Simulation summary

BaYLiTe3 (P21/m), lattice fixed to that of BaYLiSe3
functional: AM05
mh* (harmonic average over directions): 0.459 m_e

Ga2TeSe (P63mc), under biaxial strain of +0.8% in the (0001) plane
functional: rev-vdW-DF2
remark: without LO-TO splitting
ω_max(Γ): 280 1/cm